GGA-PBEsol predicts that Nb2 O8 Ta1 V1 [C222] has a density of states within about 0.4 eV of the Fermi energy of 0.381 states/eV per atom, a spin polarization P close to the Fermi level of -16.52 % and a highest spin moment of any atom of 1.901 μB.
r²SCAN gives the (010) surface of VWCo2Si2 [Pmc21] (6.8 Å film) (remark: doubtful: it includes the strain energy of another functional's geometry) a γ_surf of 3.10 J/m2.
optB88-vdW predicts that a (100)-oriented surface of Ge2 Hf1 Zr1 [Pmmn] (7.9 Å film) (remark: doubtful: it includes the strain energy of another functional's geometry) has a γ_surf of 1.68 J/m2.
r²SCAN predicts that double perovskite LiSr2ReO6 [I4/m] (remark: doubtful: it includes the strain energy of another functional's geometry) has an E_f of -2.56 eV per atom.
r²SCAN predicts that a neutral Ge vacancy (site 3 of 5) in SiGe5N8 [Pm] (28-atom cell) has a mean outward NN displacement Δr around the defect of -0.009 Å and a largest displacement of a host atom of 0.293 Å.
GGA-PBE predicts that Al1 In2 Sb3 [P3m1] has a computed energy gap of 0.45 eV.
GGA-PBEsol gives Ga1 Mg1 Ru1 Zr1 [F-43m] (remark: without LO-TO splitting) a top zone-centre optical mode of 283 cm^-1.
DFT-LDA gives Mo2 Sn6 W1 [C222] a GH of 82.41 GPa, a polycrystalline Young's modulus (Hill) of 208.8 GPa, a largest normal-mode wavenumber at the simulation cell's Brillouin-zone center of 215.9 cm^-1, an enthalpy of mixing ΔH_mix from the P6222 end members MoSn2 and WSn2 of -2.635 meV per atom, an isotropic Poisson ratio (VRH) of 0.267 and a longitudinal wave speed cL in a polycrystal of 4.918 km s⁻¹.
PBE0@PBE gives a (010) film of calcium fluoride (CaF2) (about 8 Å thick, with H for the outermost F) a computed minimum direct band gap of 6.016 eV.
DFT-LDA predicts that a (100)-oriented surface of Ge2 Ir1 Ni1 [Pmn21] (5.4 Å film) (remark: doubtful: it includes the strain energy of another functional's geometry) has a γ_surf of 1.90 J/m2.
GGA-PBEsol predicts that Cl substituting for O (next to 2 Ge and 1 Sn) in GeSnO4 [Cmmm] (1 in 16) has a ΔE_sub of 3.28 eV.
GGA-PBEsol gives a (11-20)-oriented surface of Al1 Ga1 O3 [R3c] (9.8 Å film) an ionization potential of 7.11 eV.
GGA-PBE predicts that a neutral H interstitial in HfTiC2 [R-3m] (28-atom cell, from the pure elements) has an E_form of 0.65 eV.
GGA-PBEsol predicts that neutral Ge on the W site in Ge1 Si1 W1 [I4mm] (27-atom cell, from the pure elements) has an E_form of 3.95 eV.
GGA-PBEsol predicts that La1 Nb2 O8 Y1 [P2] has a hole eff. mass (directional harmonic avg.) of 1.855 m_e.
HSE06@PBE predicts that a (11-20)-oriented surface of Al1 Ga1 N2 [P3m1] (9.4 Å film) has an ionization potential of 6.72 eV.
GGA-PBE gives a (111)-oriented surface of L12 Fe3Pt (6.5 Å film) an electron work function of 4.82 eV.
r²SCAN gives a Sb-for-Ge substitution in Ge1 Mg2 S8 Si1 Zn2 [C2/m] (1 in 4) a unit-cell edge length a of 12.60 Å, a b of 7.259 Å, a lattice parameter c of 7.262 Å, an average bond length at the dopant site (6 nearest neighbors) of 2.607 Å and a change in average atomic volume of 1.137 %.
PET-OMat-S (machine-learned potential) predicts that Bi1 O3 Ru1 [R3c] has an average volume per atom of 12.4 Å3/atom.
GGA-PBE predicts that a (010)-oriented surface of Pb1 Sn1 Te2 [C2/m] (4.6 Å film) has a γ_surf of 0.16 J/m2.
GGA-PBE predicts that a sheet of In6 S1 Se2 Te3 (remark: doubtful: it includes the strain energy of another functional's geometry) has an E_f of -0.42 eV per atom.
PBE+D3(BJ) predicts that a sheet of Cd2 Cl1 I3 [R-3m] (2 layers) has a CBM effective mass of 0.44 m_e.
r²SCAN predicts that Pd4Ni2Sn2Ge [Pm] has an E_f of -0.35 eV per atom.
GGA-PBEsol gives a (110)-oriented surface of As2 Cr1 V1 [Pmc21] (14.4 Å film) a density of states within about 0.2 eV of the Fermi energy of 0.749 states/eV per atom, a spin polarization P close to the Fermi level of -7.62 % and a highest spin moment of any atom of 1.584 μB.
GGA-PBEsol predicts that the (100) surface of TiVCo2Si2 [Pmn21] (7.2 Å film) has an electron work function of 4.61 eV.
SCAN predicts that the (001) surface of ReSTe [F-43m] (15.3 Å film) has an electron work function of 4.80 eV.
GGA-PBEsol gives a Nb-for-Ti substitution (site 2 of 2) in Hf1 O8 Ti2 Zr1 [P2] (1 in 4) a total spin magnetic moment of the cell of 0.968 μB and a highest spin moment of any atom of 0.260 μB.
GGA-PBE predicts that neutral Al on the Mo site (site 2 of 3) in Al2 C2 Mo3 Ti1 [P3m1] (32-atom cell) has a density of states within about 0.4 eV of the Fermi energy of 0.474 states/eV per atom.
r²SCAN gives Ga2PN [C2/m] a density of states within about 0.4 eV of the Fermi energy of 0.052 states/eV per atom and an enthalpy of mixing ΔH_mix from the R-3m end members GaP and GaN of -24.86 meV per atom.
SCAN predicts that HfZrTi2Nb2N6 [C2] (remark: doubtful: it includes the strain energy of another functional's geometry) has an E_f of -1.70 eV per atom.
HSE06@PBE predicts that a neutral Se interstitial in rock-salt CaSe [Fm-3m] (32-atom cell) has a computed largest gap near EF of 2.827 eV and a computed HOMO-LUMO energy gap ΔEHL of 2.827 eV. Measurements on undoped CaSe (NaCl type, Fm-3m) find a band gap of 3.85 eV (single crystal, 2 K, indirect, X conduction band to Gamma valence band).
PBE+D3(BJ) gives the (001) surface of Na3PS4 [I-43m] (17.3 Å film) an electron affinity of 3.36 eV.